Computed values

Q: What does PBEsol + Kubo-Greenwood give for a random distribution of Cl on the Mo sublattice of Mo [Im-3m] (mean over directions with stationary atoms, 3.0 defects for every 100 sites of the host lattice)?
A: The residual resistivity ρ0 is 27.7 micro-ohm cm and the residual electrical resistivity normalized by defect concentration is 9.2 μΩ cm per % of sites.

Q: What does PBEsol + Kubo-Greenwood give for anti-site disordering in Al3Ru2 [I4/mmm] (chemical long-range order 0.75 (1 ordered, 0 random), started with aligned moments, no lattice vibrations, averaged over all directions, both spin channels combined as parallel resistors) (remark: not checked against measurements; spin mixing could raise it; the true value may be far higher, owing to localization; relaxed without spin)?
A: The residual resistivity ρ0 is 291 micro-ohm cm.

Task: estimate the PBEsol + Kubo-Greenwood result for amorphous-phase Ta48Si12C40 (generated by the melt-quench method, ionic motion neglected) (remark: the same calculation in r2SCAN missed its lab check on glasses; some light atoms bonded to each other; a learned potential made the glass).
Answer: residual resistivity ρ0 204 micro-ohm cm

Task: estimate the LDA + Kubo-Greenwood on PBEsol geometries result for amorphous Ni54Al36C10 (melt-quenched, atoms at rest) (remark: the same calculation in r2SCAN missed its lab check on glasses; some light atoms bonded to each other; not fully relaxed; a learned potential made the glass).
Answer: residual resistivity ρ0 148 micro-ohm cm

Task: estimate the PBEsol + Kubo-Greenwood result for amorphous Ir50Ti50 (melt-quenched, atoms at rest) (remark: the same calculation in r2SCAN missed its lab check on glasses; a learned potential made the glass).
Answer: residual resistivity ρ0 188 micro-ohm cm

Q: What does PBEsol + Kubo-Greenwood give for amorphous Ru72W18N10 (melt-quenched, atoms at rest) (remark: the same calculation in r2SCAN missed its lab check on glasses; a learned potential made the glass)?
A: The residual resistivity ρ0 is 112 micro-ohm cm.